GFN1-xTB (tight binding) gives PbGe$_7$ (lead germanide) (I-42m) a K$_0$ of 65 GPa.
PBE gives TaMoN$_2$ (tantalum molybdenum nitride) (P-6) (uniaxially strained by +3% along [11-20]) a V/N of 11.4 A^3/atom.
PBEsol gives ScAlN$_2$ (scandium aluminum nitride) (P4/mmm) a V/N of 9.9 A^3/atom.
LDA gives Ga$_5$AlAs$_3$Sb$_3$ (P3m1) a calculated bandgap energy of 0.00 eV.
PBE+D3(BJ) predicts that beta-copper pyroarsenate (remark: not the ground state) has a total magnetic moment per atom of 0.17 μB per atom.
PBE predicts that Al$_2$PAs (R3m) (P = 8 GPa) has a V/N of 20.3 A^3/atom.
PBEsol predicts that AuAg9In2 (P4/mmm) (-1.2% biaxial strain in the (100) plane) has a V/N of 17.2 A^3/atom.
rVV10 gives AlB5N4As2 (P3m1) a V/N of 11.3 A^3/atom.
PBE+U gives V2CrMnO6 (P21/m) a V/N of 10.4 A^3/atom.
LDA gives BeMg$_3$Hg$_3$S$_7$ (beryllium magnesium mercury sulfide) (R3m) a density of 4.897 g cm⁻³, a mean nearest-neighbor separation of 2.374 Å, an a-axis length of 3.946 Å, a lattice constant c of 68.51 Å and an average of the 4 shortest interatomic distances from the Mg site of 2.417 Å.
PBEsol predicts that Th2P2SeS (P21/m) (at 1 GPa) has a V/N of 21.4 A^3/atom.
LDA gives BaMnSO$_2$ (P4/mmm) (cell parameters taken from SrMnSO$_2$) (remark: doubtful: the average over energy may be far from the value at the Fermi level itself, and can even change the other way) a density of states N(E) averaged over approximately E$_F$ ± 0.4 eV of 0.402 states/eV per atom.
rev-vdW-DF2 predicts that Al2B2N3As (P-6m2) has a ΔE$_f$ of -0.18 eV per atom.
TPSS predicts that TiMoC (P3m1) (+1% uniaxial strain along [0001], other dimensions held) has a density of states N(E) averaged over approximately E$_F$ ± 0.2 eV of 0.539 states/eV per atom and a mean Fermi speed of 1.977 10⁵ m/s.
non-SCC DFTB (tight binding) gives quartz (silica) (P3$_2$21) (+0.8% (0001) biaxial strain) an energy relative to the unstrained structure of 0.344 meV atom⁻¹ and an average of the two in-plane principal stresses (tension taken as positive) of 0.572 GPa.
LDA predicts that selenium (C2/m) (remark: doubtful) has a density of states N(E) averaged over approximately E$_F$ ± 0.2 eV of 0.161 states/eV per atom and a mean Fermi speed of 5.741 10⁵ m/s.